Within hybrid DFT (HSE06), F on N's site with added H near the interface of Si3N4 on the polar faces of GaN (1.2 Å into the GaN from interface 1, the Ga face, (0001), of GaN against Si3N4) (remark: one site in one model; not checked against measurements) is found to have a binding energy (positive if bound) relative to interstitial H 4.9 Å into the GaN (Fermi level at the CBM of GaN) of 1.30 eV.